Calculated properties

We ran PBE+D3(BJ) on wurtzite InN (+0.75% shear strain between [11-20] and [0001]) and found that its lowest zone-center optical phonon frequency (negative if imaginary) is 78.41 cm⁻¹. We ran PBEsol on ordered Mg$_{0.25}$Zn$_{0.75}$O in P3m1 (+4.5% uniaxial strain along [0001], other dimensions held) and found that its lowest zone-center optical phonon frequency (negative if imaginary) is 76.28 cm⁻¹. When PbLi$_{8}$O$_{6}$ in R-3 (+4.5% shear strain between [1-100] and [0001]) is calculated with PBEsol, the lowest zone-center optical phonon frequency (negative if imaginary) is 167.7 cm⁻¹, the average high-frequency dielectric constant is 3.699 and the directionally averaged long-wavelength refractive index is 1.923. When TiO$_{2}$ in P6$_{2}$22 (-1% biaxial strain in the (10-10) plane) is calculated with PBE, the lowest zone-center optical phonon frequency (negative if imaginary) is -34.65 cm⁻¹, the average high-frequency dielectric constant is 3.655 and the directionally averaged long-wavelength refractive index is 1.912. In experiments on unstrained TiO2 (phase not stated), the refractive index is 2.7 (in the visible). In experiments on unstrained TiO2 (rutile, P42/mnm), the electronic permittivity is 7.3 (square of refractive index). We ran PBEsol on Ga$_{3}$PSb$_{2}$ in Imm2 (-3.6% biaxial strain in the (010) plane) and found that its lowest zone-center optical phonon frequency (negative if imaginary) is 50.52 cm⁻¹. We ran MACE-MPA-0 (machine-learned potential) on ordered Mg$_{0.4}$Zn$_{0.6}$O in Cm and found that its lowest zone-center optical phonon frequency (negative if imaginary) is 105.4 cm⁻¹. We ran LDA on cassiterite (SnO$_{2}$) and found that its lowest zone-center optical phonon frequency (negative if imaginary) is 54.22 cm⁻¹. We ran MACE-MPA-0 (machine-learned potential) on marcasite-type RuAs$_{2}$ (at 4 GPa) and found that its lowest zone-center optical phonon frequency (negative if imaginary) is 117.5 cm⁻¹.